Calculated properties

compound; symmetry; method; RPA relative energy of the half-Heusler phase [meV/atom]; absolute RPA energy difference from the half-Heusler structure [meV/atom]
GeLiZr; P4/nmm, no. 129; the RPA on a second structure type (on r²SCAN's orbitals); 318; 318
LiSbSc; P4/nmm, no. 129; the RPA on a second structure type (on r²SCAN's orbitals); 187; 187